Compound & Case & Theory & Remark & Result \\
\hline
low-cristobalite SiO$_{2}$ (101) facet terminated by single silanols at 4.9/nm² & C atom (bonded to 3 H and C; one of 2 alike) of intact adsorbed Mg(EtCp)2, 0.61 nm⁻² coverage & PBEsol ΔSCF on r2SCAN+rVV10 geometries & not checked against measurements & core-level C 1s binding-energy shift (relative to C bonded to 3 H and C in gaseous Mg(EtCp)2) -0.92 eV \\
polar-face SiO$_{2}$/4H-SiC interface model 2 & C atom (bonded to 4 Si at 1.89 to 1.94 Å; 1.9 Å from the defect's centre; 1.3 Å into the 4H-SiC from the interface at the Si face (0001) of 4H-SiC) at a Si dangling bond (backed by three C) (charge 0; spin moment 1 μB; 0.8 Å into the 4H-SiC from the interface at the Si face (0001) of 4H-SiC) in a stack & HSE06 ΔSCF & atoms' shifts narrowly missed their lab check; one small model of the interface; the mean of any spin-split line & C 1s BE shift (reference: mean peak position inside defect-free 4H-SiC) 0.28 eV \\
amorphous HfO$_{2}$ surface with OH at an areal density of 6.7 nm⁻² & C atom (bonded to 3 H and Si; one of 3 alike) of intact adsorbed SiMe3(NMe2), 0.84 nm⁻² coverage & HSE06 ΔSCF on r2SCAN+rVV10 geometries & not checked against measurements; one small patch, and a learned potential made the glass & C 1s core-electron binding energy (CEBE) relative to that of C with 3 H and one Si as bonded neighbours in the free Me3SiNMe2 molecule -0.62 eV \\
bare Ru(0001) slab & C atom (in C12H10Mo; bonded to 2 C and Mo, and to 2 Ru of the surface; one of 2 alike) of reacted Mo(C6H6)2 (split into C12H10Mo (on Ru) and 2 × H (on Ru)), 0.99 nm⁻² coverage & r2SCAN ΔSCF on r2SCAN+rVV10 geometries & not checked against measurements; other products may be lower & core-level C 1s binding-energy shift (relative to C bonded to H, 2 C and Mo in gaseous Mo(C6H6)2, after adding the adsorbate-free surface's work function) -0.84 eV; initial-state part of the C 1s shift (relative to C bonded to H, 2 C and Mo in gaseous Mo(C6H6)2, after adding the adsorbate-free surface's work function) 1.81 eV; final-state (screening) part of the C 1s shift (relative to C bonded to H, 2 C and Mo in gaseous Mo(C6H6)2, after adding the adsorbate-free surface's work function) -2.65 eV \\